Calculated properties

## W2MoO9 (space group Cmmm, no. 65), -4.5% equibiaxial strain in (001)
HSE06@PBE results
calculated band gap: 1.89 eV